Calculated properties

## AlIn3Mg4 (space group R-3m)
PET-MAD-S 1.6 (machine-learned potential) results
bulk modulus: 50 GPa

## Ge2N4Sn (space group Pm)
PET-OMAD-S (machine-learned potential) results
bulk modulus: 102 GPa

## GaIn5Se6 (space group Cm)
SevenNet-l3i5+D3(BJ) (machine-learned potential) results
bulk modulus: 29 GPa

## Al2B4NP5 (space group Cm)
PET-MAD-S 1.6 (machine-learned potential) results
bulk modulus: 154 GPa

## C2Nb4PS (space group P-6m2)
PET-OMAD-S (machine-learned potential) results
bulk modulus: 203 GPa

## AsIn2Sb (space group P-4m2)
DFT (PBE) results
bulk modulus: 42 GPa

## Ag2TaNbO6 (space group R3)
SevenNet-l3i5 (machine-learned potential) results
bulk modulus: 128 GPa

## NbP4TaV2 (space group Cm)
SevenNet-l3i5 (machine-learned potential) results
bulk modulus: 166 GPa

## AsCa2Cd2I2Sb (space group Fmm2)
DFT (PBE) results
bulk modulus: 16 GPa

## Au3MoPt3W (space group I4mm)
EAM (force field) results
bulk modulus: 180 GPa

## B4CrFe8MnSi2 (space group I4/m)
PET-OMat-S (machine-learned potential) results
bulk modulus: 192 GPa

## AlLa2O6Sc (space group R-3)
MACE-MPA-0+D3(BJ) (machine-learned potential) results
bulk modulus: 182 GPa

## In2PSb (space group R-3m)
SevenNet-l3i5 (machine-learned potential) results
bulk modulus: 59 GPa

## As2In6NPSb2 (space group P1)
MACE-MPA-0 (machine-learned potential) results
bulk modulus: 55 GPa

## AlAsGa2InSb3 (space group Cm)
DFT (PBE) results
bulk modulus: 45 GPa

## O4TaW (space group Cmmm)
PET-MAD-S 1.6 (machine-learned potential) results
bulk modulus: 277 GPa